Computed values

[PET-OMat-S (machine-learned potential)] AsB3N4 (space group P-43m): cell volume per atom = 8 A^3/atom